Simulation summary

At the PBE+D3(BJ) level, WMo2ReS8 in Imm2 shows a DOS within ~0.4 eV of EF of 0.236 states/eV per atom.
At the MACE-MPA-0 (machine-learned potential) level, Ni2Cu3 in I4/mmm shows a volume per atom of 11.5 Å³/atom.
According to SevenNet-l3i5 (machine-learned potential), Ga2NP(11-20) in P3m1, No. 156 (3.5 Å film) has an E_surf of 0.18 J/m2.
According to SCAN, Fe(111) in Fm-3m, No. 225 (17.7 Å film) (remark: doubtful: it includes the strain energy of another functional's geometry) has an E_surf of 3.06 J/m2. Experimentally, Fe (δ, Im-3m) has a mean surface energy of 1.91 J/m² (at melting point, in argon, zero creep).
According to DFT-PBEsol, RuRh in P4/mmm, No. 123 has a bulk modulus B of 323 GPa.
At the DFT-PBEsol level, TiPtSi(010) in Pnma, No. 62 (9.4 Å film) shows an E_surf of 2.56 J/m2.
According to HSE03, the point defect V_W^{0} in WMo2Si6 in C222, No. 21 (36-atom cell) has a calculated HOMO-LUMO gap of 0.000 eV.
According to r2SCAN+rVV10, RbFeCl3(10-10) in P63/mmc, No. 194 (12.2 Å film) has an E_surf of 0.19 J/m2.
According to DFT-PBE, the point defect V_Si^{0} (site 3 of 3) in ordered Ge0.8125Si0.1875 in Cm, No. 8 (32-atom cell) has an average outward breathing displacement of the defect's nearest neighbours of -0.242 Å and a maximum host-atom displacement of 0.495 Å.
According to DFT-PBE, MoSiC2(11-20) in R3m, No. 160 (6.2 Å film) has a vacuum work function of 4.56 eV.
At the DFT (LDA) level, a neutral Mg-on-Sc antisite in MgSc2Ga2 in P4/mbm (30-atom cell, from the pure elements) (remark: doubtful: it includes the strain energy of another functional's geometry) shows an energy of formation of 1.17 eV.
According to rev-vdW-DF2, the point defect I_S in WMoSTe3 in P3m1, No. 156 (1 in 4) has a lattice parameter a of 3.474 Å, a lattice parameter c of 13.89 Å, a mean dopant–neighbour distance over the 3 closest atoms of 2.787 Å and a volumetric strain based on volume per atom of 3.992 %.